{"compound": "PdAl", "space_group": "P213", "system": "interstitial O", "method": "RPBE + defect scattering theory", "remark": "not checked against measurements", "residual resistivity in the dilute limit [μΩ cm per at.%]": 43.6}
{"compound": "cassiterite (tin dioxide)", "system": "manganese-for-tin substitution, most stable configuration of each charge state", "method": "HSE", "remark": "the supercell may bias an open shell's anisotropy; not checked against measurements", "lowest principal value of the elastic dipole (positive if it expands the crystal) (charge 0) [eV]": -14.5, "middle principal value of the elastic dipole (positive if it expands the crystal) (charge 0) [eV]": -11.6, "highest principal value of the elastic dipole (positive if it expands the crystal) (charge 0) [eV]": -9.8}
{"compound": "amorphous oxide with a metal composition of In:Ga:Zn = 3:1:1", "system": "O atom (bonded to 4 In; 3.44 Å from the defect) at interstitial H (charge -1; as a hydroxyl; nearest metals In at 2.5 Å, In at 2.6 Å, In at 2.7 Å, Zn at 2.8 Å and In at 2.8 Å)", "method": "HSE06 on r2SCAN geometries", "remark": "such values missed their lab check; a learned potential made the glass; metals trap two of the electrons, and in HSE06 such forms are almost never as stable as charge +1; includes a lasting rearrangement of the glass", "quadrupole coupling C_Q of ¹⁷O [MHz]": 3.40}
{"compound": "reaction Mo(EtCp)* → Mo(cyclo[C(CH2CH2)CHCHCHCH])* + H* on Mo(110)", "method": "optB88-vdW//rev-vdW-DF2", "remark": "this method puts whole depositions too far uphill", "reaction energy (each species adsorbed separately) [eV]": -0.29}
{"compound": "rhodium silicide", "space_group": "P213, No. 198", "system": "unsupported nanowire of diameter 0.59 nm with its axis along [110], made, 14 atoms/cell, cell formula Rh7Si7", "method": "RPBE on rescaled r2SCAN geometries", "remark": "not checked against measurements", "excess energy over the bulk crystal (0 K) [eV/atom]": 0.950, "excess energy per nominal surface area (0 K) [J/m²]": 1.70}
{"compound": "aqueous equilibrium [HfCl2(H2O)5]²⁺ + Cl⁻ ⇌ [HfCl3(H2O)5]⁺", "method": "PBE0-D3(BJ)/SMD//B3LYP-D4 with 12 explicit outer waters", "remark": "the same calculation in ωB97M-V/SMD missed its lab check; the method's mean absolute error on like measurements is 2.2 log units", "log10 of the binding constant at 25 °C": -7.9}
{"compound": "aluminum arsenide", "space_group": "F-43m, No. 216", "system": "Sb substituting for As at an intrinsic stacking fault (ISF) on (111), in the q = 0 charge state", "method": "r²SCAN", "remark": "not checked against measurements", "segregation energy (on the site nearest the fault plane, negative if bound) [eV]": -0.017, "change in the fault energy per 1% of sites (estimated for a dilute random solution) [mJ/m²]": 0.0}
{"compound": "bare W(110)", "system": "reaction SiH2(NEt2)2 → SiH(NEt2)2* + H* (SiH2(NEt2)2 = bis(diethylamino)silane) at a full inhibitor layer of butanethiol (bound by BuSH → C4H9* + S* + ½ H2; 2.7 per nm²), less one molecule per cell,, 1.48 nm² cell, gas at 10 Pa", "method": "transition-state theory on r2SCAN+rVV10", "remark": "not checked against measurements; an unconfirmed saddle; with estimated vibrations", "log10 of the reverse rate constant in s⁻¹ (250 °C)": 12.8, "log10 of the reaction probability per collision (250 °C)": 0.0}
{"compound": "InGaZnO4", "space_group": "P2/m", "system": "Zn on Ga's site next to Zn on Ga's site, Ga and Zn ordered in rows, charge -1, spin 1/2, about Cs symmetry, nucleus: O with 3 Zn at 2.00 to 2.04 Å, with the most spin", "method": "r2SCAN on HSE06 geometries", "remark": "in a test radical the isotropic part was over 25% off the all-electron value", "isotropic ¹⁷O hyperfine coupling a [MHz]": -88.0, "axial ¹⁷O hyperfine coupling b (A∥ = a + 2b) [MHz]": -100}
{"compound": "bare TiN(100)", "system": "surface Ti atom (bonded to 5 N, and to F of the adsorbate; 0.1 Å below the adsorbate-free surface's top heavy atom; one of 2 alike) beside intact adsorbed BF3, coverage 0.86 per nm²", "method": "RPBE ΔSCF on r2SCAN+rVV10 geometries", "remark": "its lab check passed, but had no case like this; its calibration, in a metal, may not carry over", "core-level Ti 2p3/2 binding energy (from the Fermi level, calibrated to one measured line) [eV]": 454.87}
{"compound": "3C-silicon carbide", "space_group": "F-43m, No. 216", "system": "nitrogen-for-carbon substitution, +1 charge state, 1 × 10²⁰ defects per cm³, excluding phonon scattering by free carriers", "method": "HSE06 (partly with r2SCAN force constants) + T-matrix and Boltzmann transport", "remark": "the same calculation in r2SCAN missed its lab check on dopants that give free carriers; the defect's scattering is probably a little low; the change in the bonds probably reaches beyond the atoms calculated", "lattice thermal conductivity at 300 K (with only the defect's force-constant change) [W/(m K)]": 519}
{"compound": "one O atom filling a single Rh vacancy 4.3 Å beneath the Al/Rh-terminated (110) facet of RhAl", "system": "structural relaxation displaces oxygen from the site", "method": "r2SCAN+rVV10 on rescaled rev-vdW-DF2 geometries", "remark": "the same calculation in rev-vdW-DF2 missed its lab check on pure metals; run without spin, though it may be magnetic", "substitution energy (O taken from gaseous H2O minus H2, Rh returned to solid Rh) [eV]": 3.05}